Formula  Space group  Case  Method  Result
Mg6 S1 Se1 Te4  C222, orthorhombic  -  MS2  electron effective mass m* 0.26 m0
L10 AuPd  P4/mmm  -  MACE-MPA-0 (machine-learned potential)  K_0 140 GPa
Ir3 La1  R3̄m, rhombohedral  pressurized to 12 GPa  DFT (PBEsol)  DOS within ~0.4 eV of E_F 0.852 states/eV per atom
layered lithium niobite  -  +1% equibiaxial strain in (0001)  DFT (PBEsol)  lattice strain perpendicular to the (0001) planes -0.343 %